First-principles data

At the r2SCAN meta-GGA level, Sr3Ge2Si2 (Immm) shows a small-sphere absorption in water over the 400–700 nm range of 9.9 μm²/μm³ and a small-sphere absorption in water over the 700–1350 nm range of 13 μm²/μm³.
At the r2SCAN meta-GGA level, Ca2Ni3CuSn4 (P-4m2) shows a small-sphere absorption in water over the 400–700 nm range of 27 μm²/μm³ and a small-sphere absorption in water over the 700–1350 nm range of 6.1 μm²/μm³.